Simulation summary

## MoAl12 (space group Im-3, No. 204), (001) face, 7.6 Å slab
LDA results
WF: 4.19 eV

## NbWSe4 (space group P-6m2, No. 187), neutral Se on the W site (Se_W), 24-atom supercell at -2.4% (0001) epitaxial strain
r²SCAN+rVV10 results
DOS within ~0.4 eV of EF: 0.547 states/eV per atom

## Ir2NiSi6 (space group I4/mmm, No. 139), (100) face, 5.9 Å slab
r²SCAN results
DOS within ~0.2 eV of EF: 0.343 states/eV per atom

## ordered Mg0.25Cd0.5Zn0.25Te (space group I-4, No. 82)
PBEsol+U results
CBM effective mass: 0.10 m0

## CdZnO2 (space group P-4m2), neutral F interstitial, 32-atom cell
SCAN results
total magnetization of the cell: 1 μ_B
largest local spin magnetic moment μ_spin: 0.268 μ_B

## RuCuAl4 (space group I422), (100) surface, 5.9 Å film
PBEsol results
DOS within ~0.2 eV of EF: 0.712 states/eV per atom

## TaNbC2 (space group P-6m2)
PW91 results
remark: doubtful: it includes the strain energy of another functional's geometry
enthalpy of formation: -0.22 eV per atom

## alpha-Ti (space group P63/mmc), Mg substituting for Ti, 2.78% Mg
r²SCAN results
a-axis length: 2.937 Å
c-axis length: 4.652 Å
mean dopant–neighbour distance over the 12 closest atoms: 2.927 Å
ΔV_atom/V_atom: 0.426 %

## GeSc2SeTe3 (space group Imm2, No. 44)
LDA results
remark: doubtful: it includes the strain energy of another functional's geometry
enthalpy of formation: -0.90 eV per atom

## HfZrO3Te (space group Pmm2, No. 25), nanosheet, 1L nanosheet
LDA results
remark: doubtful
IP: 5.23 eV

## ordered Si0.5Ge0.5 (space group Cm, No. 8), neutral Si self-interstitial (Si_i), supercell of 36 atoms, under germanium-rich conditions
PBEsol results
formation energy E_f: 3.24 eV

## MoSeTe (space group P63mc, No. 186), nanosheet, 2L
PBE+D3(BJ) results
cleavage energy Ecl: 0.65 J/m^2

## BiSbTe3 (space group R3m, No. 160), nanosheet, 1L nanosheet
LDA results
directional harmonic mean hole mass ⟨1/mh*⟩⁻¹: 0.339 m0

## ScZrGa2Ge2 (space group Amm2, No. 38), (010) face, 5.8 Å slab
r²SCAN results
WF: 3.83 eV

## zinc silicon nitride (space group P3m1, No. 156), (11-20) face, 9.2 Å slab
PBE results
IP: 5.14 eV

## CdSnSb2 (space group R3m, No. 160), (11-20) face, 4.7 Å slab
PBEsol results
conduction band minimum below the vacuum level: 4.12 eV